DFT results

Crystal & System & Theory & Remark & Result \\
\hline
Σ9 (111)/(-1-15)[1-10] asymmetric tilt grain boundary in diamond-cubic C & - & DFT (r2SCAN) & not checked against measurements; the boundary was relaxed in a higher electronic state & work of separation per unit area 7.35 J/m2 \\
the Σ57 (774)[1-10] symmetric tilt grain boundary in bcc Mo & - & DFT (r2SCAN) & not checked against measurements & work of separation per unit area 4.34 J/m2 \\
symmetric [1-210] tilt GB on the (10-13) plane in hcp Re & - & DFT (PBEsol) & not checked against measurements & work of separation per unit area 6.79 J/m2 \\
Σ37 (743)[-111] symmetric tilt grain boundary in fcc Al & - & DFT (PBEsol) & not checked against measurements & work of separation per unit area 1.72 J/m2 \\
the C11b MoSi2(110) / 2.8 C atoms per nm² / C11b MoSi2(110) junction & listed from the bottom up, close-packed rows parallel & DFT (PBEsol) & the same calculation in r2SCAN missed its lab check; an idealized interface & W_sep at the weakest cut 3.67 J/m2 \\
fcc Ag Σ3 (55-1)/(117) [1-10] asymmetric tilt grain boundary & - & RPBE & not checked against measurements; a lower structure may exist & work of separation per unit area 1.06 J/m2 \\
Σ57 (227)[1-10] symmetric tilt grain boundary in fcc Cu & - & DFT (PBEsol) & not checked against measurements; a lower structure may exist & work of separation per unit area 3.28 J/m2 \\
the (211) twin boundary in monoclinic HfO2 & - & DFT (PBEsol) & not checked against measurements; may depend on the cell's size & work of separation per unit area 1.96 J/m2 \\
fcc-Ir(111)/F/fcc-Ir(111) with an interfacial F areal density of 6.9 nm⁻² & listed from the bottom up, close-packed rows parallel, the two leads aligned & DFT (r2SCAN) & this method missed its lab check; an idealized interface; a lower structure may exist & W_sep at the weakest cut 2.55 J/m2 \\
the Σ21 (4-21)[11-2] symmetric tilt grain boundary in bcc W & - & DFT (PBEsol) & not checked against measurements & work of separation per unit area 5.30 J/m2 \\
the Σ17 (530)[001] symmetric tilt grain boundary in CsCl-type RuAl & - & DFT (PBEsol) & not checked against measurements; may depend on the cell's size & work of separation per unit area 3.85 J/m2 \\
Σ19 [1-10] symmetric tilt grain boundary with (116) boundary planes in NiAl (CsCl structure) & - & RPBE & not checked against measurements & work of separation per unit area 3.14 J/m2 \\